{"compound": "Be(NO₃)F", "space_group": "R3", "method": "r2SCAN+rVV10", "bulk modulus [GPa]": 8}
{"compound": "calcite-type FeBO3", "space_group": "R-3c", "method": "r2SCAN+U+rVV10", "net magnetic moment [μB/atom]": 0.0}
{"compound": "AlWO₅", "space_group": "Pc", "method": "HSE06+D3", "formation energy [eV/atom]": -2.2}
{"compound": "Sb₂As₂Se₃", "space_group": "R3̄m", "system": "start: HSE06", "method": "G0W0 from HSE06 with spin-orbit coupling", "margin of the class by G0W0 [eV]": 0.85, "inversion energy by G0W0 (negative if inverted) [eV]": -1.08, "lasting inversion energy by G0W0 [eV]": -0.85}
{"compound": "Si₃As₂", "space_group": "P6₃/mmc", "method": "hybrid DFT (HSE06)", "calculated least direct gap [eV]": 1.64, "calculated band gap with spin-orbit coupling [eV]": 1.64}
{"compound": "SrHfPtAu2", "space_group": "C2/m", "system": "no spin", "method": "DFT (r2SCAN)", "calculated band gap [eV]": 0.0}
{"compound": "W7Mo8Co", "space_group": "Pm-3m", "method": "DFT (r2SCAN)", "largest atomic moment [μB]": 2.05, "magnetisation [T]": 0.00, "size of the spin polarisation at Fermi level [%]": 0.00, "lead of parallel spins over the best other order [meV per magnetic atom]": -37}
{"compound": "BaIn2ZrSe6", "space_group": "C2/m", "method": "DFT (r2SCAN)", "density [g/cm³]": 5.55, "energy above competing phases [meV/atom]": 121, "cohesive energy [eV/atom]": 4.01}
{"compound": "NdAlBi2", "space_group": "P6/mmm", "method": "r2SCAN+rVV10", "density [g/cm³]": 8.53, "energy above competing phases [meV/atom]": 53, "states at Fermi level [per eV per atom]": 0.25}
{"compound": "Ba₃ScInN₄", "space_group": "P1̄", "method": "DFT (r2SCAN)", "volume [Å³/atom]": 24}
{"compound": "In₃Te₄Br", "space_group": "Pna2₁", "method": "hybrid DFT (HSE06)", "calculated least direct gap [eV]": 1.71}
{"compound": "Mn₂Al₂O₇ (001) surface", "space_group": "P2/m", "method": "DFT (r2SCAN)", "remark": "may be polar", "surface energy [J/m2]": 1.4}
{"compound": "Cu₂CoO₂", "space_group": "Cccm", "method": "r2SCAN+U", "calculated band gap [eV]": 1.5}
{"compound": "Hf2SnO5", "space_group": "Pnma", "method": "r2SCAN+rVV10", "density [g/cm³]": 8.88, "energy above competing phases [meV/atom]": 77, "cohesive energy [eV/atom]": 7.07}
{"compound": "dimanganese trioxide", "space_group": "C2/c", "method": "r2SCAN+U", "lead of the best altermagnetic order over the best other [meV per magnetic atom]": -36.7}
{"compound": "Cu₃MgCo₈O₁₆", "space_group": "C222", "method": "r2SCAN+U", "volume [Å³/atom]": 9}
{"compound": "Sc3Fe3Si2B", "space_group": "P-62m", "method": "DFT (r2SCAN)", "shear modulus [GPa]": 79, "Young's modulus [GPa]": 191}
{"compound": "MgSc₂O₄", "space_group": "Fd3̄m", "system": "spin-unpolarized", "method": "DFT (r2SCAN)", "formation energy [eV/atom]": -3.6}
{"compound": "GdAlO₂", "space_group": "P2₁/c", "method": "DFT (r2SCAN)", "density [g/cm³]": 7.08, "energy above competing phases [meV/atom]": 85, "cohesive energy [eV/atom]": 6.34, "states at Fermi level [per eV per atom]": 0.04}
{"compound": "Pt₃P₄", "space_group": "P2₁/c", "method": "r2SCAN+rVV10", "formation energy [eV/atom]": -0.4}
{"compound": "Li₂HgSiTe₄", "space_group": "I4̄2m", "method": "G0W0 with spin-orbit coupling", "calculated band gap [eV]": 1.7}
{"compound": "Hf₂Zr₂Mo₃Mn₅", "space_group": "P6̄m2", "method": "DFT (r2SCAN)", "density [g/cm³]": 8.98, "energy above competing phases [meV/atom]": 21, "cohesive energy [eV/atom]": 4.91, "states at Fermi level [per eV per atom]": 0.83}
{"compound": "Sb₃Te₅", "space_group": "C2/m", "method": "r2SCAN+rVV10", "net magnetic moment [μB/atom]": 0.0}
{"compound": "CaMg(PO₄)F", "space_group": "C2/c", "method": "diffusion Monte Carlo on cohesion (with LDA's fixed nodes)", "cohesive energy by diffusion Monte Carlo [eV per atom]": 5.59}
{"compound": "SrMnZr₂O₆", "space_group": "R3", "method": "r2SCAN+U", "volume [Å³/atom]": 13}
{"compound": "Tc₂SBr₂Cl₄ (101) surface", "space_group": "C2/m", "method": "r2SCAN+rVV10", "work function [eV]": 6.4}
{"compound": "Ag₃InGeO₅", "space_group": "Cm", "method": "DFT (r2SCAN)", "formation energy [eV/atom]": -1.1}
{"compound": "GaSnSbSe₅", "space_group": "P2₁/m", "method": "r2SCAN+rVV10", "volume [Å³/atom]": 28}
{"compound": "WTeO₆", "space_group": "Imma", "method": "hybrid DFT (HSE06)", "calculated least direct gap [eV]": 4.14, "calculated band gap with spin-orbit coupling [eV]": 3.80}
{"compound": "ZrN₂O₅", "space_group": "P1̄", "method": "r2SCAN+rVV10", "formation energy [eV/atom]": -1.5}
{"compound": "Nb₂V₅", "space_group": "P6/mmm", "method": "DFT (r2SCAN)", "formation energy [eV/atom]": 0.0}
{"compound": "Mo(N3)2N", "space_group": "P4mm", "method": "DFT (PBEsol)", "formation energy [eV/atom]": 0.3}